Calculated properties

GGA-PBE run on CuCo (P2/m, #10) finished: formation energy from the elements = 0.14 eV per atom
SCAN run on AlIn2As2Sb (P3m1, #156) (remark: doubtful: it includes the strain energy of another functional's geometry) finished: formation energy from the elements = -0.31 eV per atom
MACE-MPA-0 (machine-learned potential) run on SrCaPbTiO6 (I-4) finished: formation energy from the elements = -2.54 eV per atom
DFT-LDA run on NiPtFe2 (Cmmm, #65) finished: formation energy from the elements = -0.07 eV per atom
optB86b-vdW run on Nb2TiZrN4 (R3m, #160) (remark: doubtful: it includes the strain energy of another functional's geometry) finished: formation energy from the elements = -1.58 eV per atom
DFT-LDA run on ordered Ge0.5Si0.5S2 (I-4, #82) finished: formation energy from the elements = -0.58 eV per atom
r²SCAN run on Co3FeGeSi3 (R3, #146) (remark: doubtful: it includes the strain energy of another functional's geometry) finished: formation energy from the elements = -0.30 eV per atom
r²SCAN run on VNbTaN3 (P-6m2, #187), ordered P-6m2 structure with 14% unlike-atom pairs (remark: doubtful: it includes the strain energy of another functional's geometry) finished: formation energy from the elements = -1.32 eV per atom
PBE+U run on Cr5Sm3GeO14 (P3, #143) finished: formation energy from the elements = -2.68 eV per atom
revPBE+D3(BJ) run on BiHgCs2Cl6 (P4/mmm, #123) (remark: doubtful: it includes the strain energy of another functional's geometry) finished: formation energy from the elements = -1.41 eV per atom
GGA-PBEsol run on PtVTi2 (Fm-3m, #225) finished: formation energy from the elements = -0.53 eV per atom
DFT-LDA run on NiCoB2 (P4/mmm, #123) finished: formation energy from the elements = -0.10 eV per atom
r²SCAN run on KI, atomically thin sheet (remark: doubtful: it includes the strain energy of another functional's geometry) finished: formation energy from the elements = -1.74 eV per atom
GGA-PBE run on Al2Ti5C3 MAX phase (remark: doubtful: it includes the strain energy of another functional's geometry) finished: formation energy from the elements = -0.79 eV per atom
SevenNet-l3i5 (machine-learned potential) run on hexagonal TiBaS3 (P6_3/mmc, #194) finished: formation energy from the elements = -1.68 eV per atom
GGA-PBE run on RuSrO3 (C2/m, #12) finished: formation energy from the elements = -1.79 eV per atom
SevenNet-0 (machine-learned potential) run on LuLa3O6 (R-3, #148) finished: formation energy from the elements = -3.55 eV per atom
GGA-PBE run on PtIrRuW (Pmm2, #25) finished: formation energy from the elements = -0.19 eV per atom
GGA-PBE run on Ta2TiHfSi4 (Pmm2, #25) finished: formation energy from the elements = -0.34 eV per atom
GGA-PBE run on ordered Sc0.5Al0.5N (P3m1, #156) (remark: doubtful: it includes the strain energy of another functional's geometry) finished: formation energy from the elements = -1.41 eV per atom
r²SCAN run on TiHfSr2O6 (Pmm2, #25) finished: formation energy from the elements = -3.59 eV per atom
GGA-PBEsol run on MgNb2S6 (P42/mnm) (remark: doubtful: it includes the strain energy of another functional's geometry) finished: formation energy from the elements = -0.86 eV per atom
PBE+D3(BJ) run on W2SSe3 (P3m1) finished: formation energy from the elements = -0.66 eV per atom
PW91 run on LiAg2Ge (Fm-3m) finished: formation energy from the elements = -0.17 eV per atom